Task: estimate the HSE06-D3(BJ)//r2SCAN+rVV10 with a CCSD(T) cluster correction result for the etch step (*O)SiF3 + HF(g) + NH3(g) → *OH + NH3(g) + SiF4(g) (HF breaking the last Si-O back bond, with NH3 as the proton's relay) on hydroxylated α-cristobalite SiO2(101) (4.9 OH/nm², single silanols) (1.63 nm² surface cell) (remark: not checked against measurements; a proton is already shared or passed in the adsorbed state).
Answer: co-adsorption energy of both molecules before reaction (negative if bound) -1.63 eV

Task: estimate the RPBE on r2SCAN geometries result for vacancy-assisted Zr migration in WC (tungsten carbide) (space group No. 187) (on the W sublattice, in a pair with one W vacancy) (remark: the same calculation in r2SCAN missed its lab check; may not be converged with the cell's size).
Answer: activation energy of diffusion at a fixed vacancy concentration 3.15 eV

Task: estimate the HSE06 on r2SCAN geometries result for an O atom (bonded to 1 Ga and 3 Zn; 3.33 Å from the defect) at interstitial H (charge +1; as a hydroxyl; nearest metals Zn at 2.2 Å, Zn at 2.4 Å, Ga at 2.4 Å, In at 2.7 Å and Zn at 2.8 Å) in amorphous mixed oxide of indium, gallium and zinc in the atomic proportions 1:3:6 (remark: such values missed their lab check; a learned potential made the glass).
Answer: quadrupole coupling C_Q of ¹⁷O -2.55 MHz

Q: What does DD-r2SCAN give for a complex of Al substituting for Hf and Al substituting for Hf in baddeleyite-type hafnium oxide (N↑ − N↓ equivalent to 2 μB at q = +2 and 1 μB at q = +1) (remark: the same atoms are lower as another defect; such values missed their lab check)?
A: The vertical emission energy if radiative (electron capture at charge +2) is 4.14 eV.

Q: What does HSE06 at r2SCAN's lattice give for a complex of Zn substituting for Ga and S substituting for As in CuAu-I ordered InGaAs2 (In and Ga in alternate (001) planes (the real alloy is mostly random), charge 0, Cs symmetry, atom: the defect's S, with 1 Ga, 1 Zn and 2 In as neighbours)?
A: The single-atom (Einstein) wavenumber (stiffest axis, with all other atoms held, 64-site cell, one k-point) is 250 cm-1.

Q: What does LAK on r2SCAN geometries give for an In atom (bonded to 6 O; 3.75 Å from the defect) at an O vacancy (charge +2; the missing O was bonded to 2 In and 1 Ga; nearest metals Ga at 2.2 Å, In at 2.3 Å, In at 2.4 Å, Zn at 3.0 Å and In at 3.0 Å) in amorphous mixed oxide of indium, gallium and zinc in the atomic proportions 4:1:1 (remark: such values missed their lab check, which had only other elements; a learned potential made the glass; includes a lasting rearrangement of the glass; the sign means little, as η is near 1)?
A: The quadrupole coupling C_Q of ¹¹⁵In is 182 MHz.

Q: What does LAK on r2SCAN geometries give for a Ga atom (bonded to 4 O; 3.96 Å from the defect) at interstitial H (charge +1; as a hydroxyl; nearest metals In at 2.4 Å, In at 2.6 Å, In at 2.6 Å, In at 2.8 Å and In at 2.9 Å) in a-InGaO (In:Ga = 3:1) (remark: such values missed their lab check; a learned potential made the glass)?
A: The quadrupole coupling C_Q of ⁷¹Ga is -22.5 MHz.

Task: estimate the RPBE//r2SCAN+rVV10 result for the etch reaction GaF3(s) + 2 N2H4(g) → GaF3(N2H4)2(g) of solid GaF3 (space group R-3c) (remark: only r2SCAN+rVV10 has a lab check's verdict).
Answer: overall reaction energy per atom removed -0.78 eV

Q: What does r2SCAN give for an added Ni atom in HfB2 (space group P6/mmm) (having taken the site of one B, which it pushed off)?
A: The magnetic moment of Ni is 0 μB, the relaxation volume is 20.9 Å³ and the shortest Ni-B distance is 1.93 Å.

Q: What does DLPNO-CCSD(T)/CBS//B3LYP-D4 plus ωB97M-V/SMD solvation give for water attack on cluster-modeled SiO2 (Si(OSiH3)(OH)2-OH) with Si-O bond rupture in aqueous solution (+3 explicit H2O, pure H2O, associative) (remark: this method missed its lab check)?
A: The Gibbs energy barrier at 25 °C (largest rise from the reactants or any minimum reached first) is 94.7 kJ/mol and the log10 of the Eyring rate per bond in s⁻¹ (25 °C, in pure water) is -3.8.

Q: What does RPBE on r2SCAN geometries give for dissolved Be in NbSi2 (space group P6222) (rich limits set by the pure elements or spontaneous vacancies, ignoring other compounds) (remark: not checked against measurements)?
A: The equilibrium activation energy of diffusion as an interstitial, from its most stable site (Nb-rich) is 2.97 eV and the equilibrium activation energy of diffusion as an interstitial, from its most stable site (Si-rich) is 2.18 eV.

Task: estimate the r2SCAN molecular dynamics result for a recoiling O atom in InGaZnO4 (layered, Ga/Zn-ordered structure, axes b < a < c, bonded to 1 Ga and 3 In, 182-atom cell at 0 K, kicked along [-1 0.76 0.51], 20° from pointing at a bonded neighbour, on a line that passes 0.8 Å from the In atom 2.1 Å ahead, one trajectory after a recoil of 29.7 eV) (remark: may be off, as a trajectory didn't conserve energy well).
Answer: distance of the struck atom from its site (at 312.67 fs) 4.38 Å, distance of the struck atom from its site (at 470.16 fs) 4.38 Å and distance of the struck atom from its site (at 702.66 fs) 4.28 Å

Task: estimate the r2SCAN result for (100) cleavage of KTaO3 (potassium tantalate) (space group No. 221) (cubic perovskite, cut between planes 2.00 Å apart, K–O-terminated on one side and Ta–O-terminated on the other) (remark: not checked against measurements; may depend on the slab's thickness).
Answer: relaxed work of separation (both faces together, in the 1×1 cell) 2.51 J/m², rigid work of separation (both faces together, unrelaxed) 3.96 J/m² and rigid work of separation per broken bond 0.79 eV

Task: estimate the DD-PBE0 on HSE06 geometries result for a complex of Y substituting for Zr and Al substituting for Si in zircon (ZrSiO4) (q = -1, S = 1/2, approximate Cs symmetry).
Answer: net spin on all the Al atoms 0.00 electrons, net spin on all the O atoms 1.02 electrons, net spin on all the Si atoms 0.00 electrons, net spin on all the Y atoms 0.00 electrons and net spin on all the Zr atoms -0.01 electrons

Q: What does transition-state theory with Eckart tunneling on r2SCAN-D4//ωB97X-D3(BJ) give for HfF4 + SiCl(CH3)3 → HfClF3 + SiF(CH3)3 (gas-phase ligand exchange) (remark: not checked against measurements)?
A: The log10 of the rate constant in cm³ molecule⁻¹ s⁻¹ (100 °C, high-pressure limit) is -18.9, the log10 of the rate constant in cm³ molecule⁻¹ s⁻¹ (200 °C, high-pressure limit) is -17.9, the log10 of the rate constant in cm³ molecule⁻¹ s⁻¹ (300 °C, high-pressure limit) is -17.3 and the log10 of the rate constant in cm³ molecule⁻¹ s⁻¹ (400 °C, high-pressure limit) is -16.8.

Q: What does HSE06 on r2SCAN geometries give for a Ga atom (bonded to 5 O and 1 H; to 4 O without the defect; 1.81 Å from the defect) at interstitial H (charge -1; as H on metal; nearest metals Zn at 1.6 Å, Ga at 1.8 Å, Ga at 2.6 Å, Ga at 3.2 Å and In at 3.2 Å) in amorphous In-Ga-Zn oxide (In:Ga:Zn = 1:2:1) (remark: such values missed their lab check; a learned potential made the glass; usually not the lowest form at this charge; includes a lasting rearrangement of the glass; the sign means little, as η is near 1)?
A: The quadrupole coupling C_Q of ⁷¹Ga is 11.7 MHz.

Q: What does r2SCAN with a full core hole give for an O atom (of a hydroxyl; neighbours In at 2.14 Å (which has 5 O), In at 2.20 Å (6 O); H at 0.977 Å; 0.98 Å from the defect) at interstitial H (charge +1; as a hydroxyl; nearest metals In at 2.6 Å, Ga at 2.7 Å, In at 2.7 Å, In at 3.3 Å and In at 3.4 Å) in amorphous In-Ga-Zn oxide (In:Ga:Zn = 10:1:1) (1 eV broadening, energy scale calibrated to ZnO's measured peak) (remark: not checked against measurements; a learned potential made the glass; includes a lasting rearrangement of the glass)?
A: The peak cross-section of the O K-edge absorption (1st of 3 peaks) is 1.37 Mb, the peak cross-section of the O K-edge absorption (2nd of 3 peaks) is 1.10 Mb and the peak cross-section of the O K-edge absorption (3rd of 3 peaks) is 0.34 Mb.

Task: estimate the r2SCAN result for a complex of S substituting for O and Li substituting for Ga in β-gallium oxide (charge -2, O position with CN 3 and d(O–Ga) = 1.84–1.94 Å, plus Ga position with CN 4 and d(Ga–O) = 1.84–1.87 Å).
Answer: Bader charge of O (mean over 3 atoms 3.9 Å from the defect's centre) -1.31 e

Q: What does rev-vdW-DF2//r2SCAN+rVV10 give for the reaction H(surface) + HI(g) → I(surface) + H2(g) on Si(110) with top-site H termination (one H per top Si atom) and 9.6 I per nm² substituted for H (1.25 nm² surface cell) (remark: r2SCAN+rVV10 missed its lab check on metals; a rebuilt layer, which a real surface needn't reach)?
A: The mean reaction energy (from zero up to this coverage) is -0.51 eV and the mean reaction energy (from 7.2 per nm² up to this coverage) is -0.12 eV.

Q: What does binary-encounter-Bethe (BEB) theory on G0W0 levels//ωB97X-D3(BJ) give for gaseous Ni(PMe3) (name: (trimethylphosphine)nickel) (remark: not checked against measurements; a ground state's spin is unsure)?
A: The electron-impact ionization rate coefficient (Maxwellian electrons, kT = 2 eV) is 2.9e-15 m³/s, the electron-impact ionization rate coefficient (Maxwellian electrons, kT = 3 eV) is 1.2e-14 m³/s, the electron-impact ionization rate coefficient (Maxwellian electrons, kT = 5 eV) is 4.5e-14 m³/s and the electron-impact ionization rate coefficient (Maxwellian electrons, kT = 10 eV) is 1.7e-13 m³/s.

Task: estimate the RPBE result for diffusion of Zn through the fcc Rh lattice (remark: the same calculation in r2SCAN missed its lab check).
Answer: energy of the substitutional Zn above the most stable state of Zn there 0.00 eV and energy of the pair of substitutional Zn and a vacancy on Rh sites above the most stable state of Zn there 1.65 eV

Q: What does PBEsol give for a 6-atom Pd cluster on bare TaC(100) (lowest form found, unreacted with the surface) (remark: the same calculation in r2SCAN+rVV10 missed its lab check)?
A: The binding energy per atom against isolated adatoms (positive if bound) is 0.56 eV, the energy to detach one atom as an isolated adatom is 0.78 eV, the energy per atom relative to the bulk metal is 0.17 eV, the binding energy per atom against free atoms (positive if bound) is 4.27 eV, the energy to split into adsorbed clusters of 4 and 2 atoms is 0.69 eV and the energy to split into adsorbed clusters of 3 and 3 atoms is 0.97 eV.

Task: estimate the HSE06 on r2SCAN geometries result for a Zn atom (bonded to 4 O; 3.92 Å from the defect) at interstitial H (charge +1; as a hydroxyl; nearest metals Zn at 2.3 Å, Zn at 2.3 Å, Zn at 2.5 Å, Zn at 2.6 Å and Zn at 2.6 Å) in a-GaZnO (Ga:Zn = 1:5) (remark: such values missed their lab check; a learned potential made the glass).
Answer: quadrupole coupling C_Q of ⁶⁷Zn 26.6 MHz

Task: estimate the HISS result for near-interface Si_Ga in an a-SiO2/a-InGaZnO4 stack (layer: amorphous InGaZnO4, distance from interface 2: 1.8 Å, bonded atoms: 5 O) (remark: one site in one model; shallow levels aren't counted).
Answer: stable charge across the gap of amorphous InGaZnO4 1 e